vanadium-doped 2H-WS₂ (P63/mmc) at a doping level of 7.7×10²⁰ atoms/cm³ (4.17% W-site substitution), bulk layered host at its undoped r2SCAN+rVV10 lattice constants, regularly spaced neutral dopants, without spin-orbit effects by r2SCAN on r2SCAN+rVV10 geometries (remark: not checked against measurements) → energy of the conduction valley at 0.25 of the way from K to H relative to the band edge (undoped host) 0.168 eV, change on doping in the energy of the conduction valley at 0.25 of the way from K to H relative to the band edge -0.036 eV
2H-MoSe2 (P63/mmc) with N on 1.56% of the Se sites (5.0×10²⁰ cm⁻³), bulk layered crystal, periodic array of neutral dopants, at the undoped r2SCAN+rVV10 lattice, no spin-orbit coupling by r2SCAN on r2SCAN+rVV10 geometries (remark: not checked against measurements; its carriers are neither clearly free nor bound) → energy of the conduction valley at 0.25 of the way from K to H relative to the band edge (undoped host) 0.179 eV, change on doping in the energy of the conduction valley at 0.25 of the way from K to H relative to the band edge -0.084 eV, depth of the valence valley at K below the valence band edge (undoped host) 0.322 eV
Ta-substituted 2H-WS₂ (P63/mmc, 3.12% of W replaced, N_Ta = 5.7×10²⁰ cm⁻³), bulk layered host at its undoped r2SCAN+rVV10 lattice constants, regularly spaced neutral dopants, without spin-orbit effects by HSE06 on r2SCAN+rVV10 geometries (remark: not checked against measurements) → energy of the conduction valley at 0.25 of the way from K to H relative to the band edge (undoped host) 0.119 eV, change on doping in the energy of the conduction valley at 0.25 of the way from K to H relative to the band edge 0.014 eV
Nb-substituted 2H-WS₂ (P63/mmc, 4.17% of W replaced, N_Nb = 7.7×10²⁰ cm⁻³), bulk layered host at its undoped r2SCAN+rVV10 lattice constants, regularly spaced neutral dopants, without spin-orbit effects by r2SCAN on r2SCAN+rVV10 geometries (remark: not checked against measurements) → energy of the conduction valley at 0.25 of the way from K to H relative to the band edge (undoped host) 0.168 eV, change on doping in the energy of the conduction valley at 0.25 of the way from K to H relative to the band edge 0.027 eV
nitrogen-doped 2H-WSe₂ (P63/mmc) at a doping concentration of 2.0×10²¹ cm⁻³ (6.25% of Se sites), bulk layered host at its undoped r2SCAN+rVV10 lattice constants, regularly spaced neutral dopants, without spin-orbit effects by TASK on r2SCAN+rVV10 geometries (remark: not checked against measurements; its carriers are neither clearly free nor bound) → energy of the conduction valley at 0.25 of the way from K to H relative to the band edge (undoped host) 0.097 eV, change on doping in the energy of the conduction valley at 0.25 of the way from K to H relative to the band edge -0.301 eV, depth of the valence valley at K below the valence band edge (undoped host) 0.222 eV
phosphorus-doped 2H-MoSe₂ (P63/mmc) at a doping concentration of 2.0×10²¹ cm⁻³ (6.25% of Se sites), bulk layered host at its undoped r2SCAN+rVV10 lattice constants, regularly spaced neutral dopants, without spin-orbit effects by HSE06 on r2SCAN+rVV10 geometries (remark: not checked against measurements; its carriers are neither clearly free nor bound) → energy of the conduction valley at 0.25 of the way from K to H relative to the band edge (undoped host) 0.171 eV, change on doping in the energy of the conduction valley at 0.25 of the way from K to H relative to the band edge -0.050 eV, depth of the valence valley at K below the valence band edge (undoped host) 0.274 eV
2H-MoSe2 (P63/mmc) with Cl on 6.25% of the Se sites (2.0×10²¹ cm⁻³), bulk layered crystal, periodic array of neutral dopants, at the undoped r2SCAN+rVV10 lattice, no spin-orbit coupling by r2SCAN on r2SCAN+rVV10 geometries (remark: not checked against measurements) → energy of the conduction valley at 0.25 of the way from K to H relative to the band edge (undoped host) 0.179 eV, change on doping in the energy of the conduction valley at 0.25 of the way from K to H relative to the band edge 0.104 eV, depth of the valence valley at K below the valence band edge (undoped host) 0.323 eV, change on doping in the depth of the valence valley at K below the valence band edge -0.032 eV
bromine-doped 2H-MoSe₂ (P63/mmc) at a doping concentration of 2.0×10²¹ cm⁻³ (6.25% of Se sites), bulk layered host at its undoped r2SCAN+rVV10 lattice constants, regularly spaced neutral dopants, without spin-orbit effects by HSE06 on r2SCAN+rVV10 geometries (remark: not checked against measurements; its carriers are neither clearly free nor bound) → energy of the conduction valley at 0.25 of the way from K to H relative to the band edge (undoped host) 0.171 eV, depth of the valence valley at K below the valence band edge (undoped host) 0.274 eV, change on doping in the depth of the valence valley at K below the valence band edge -0.043 eV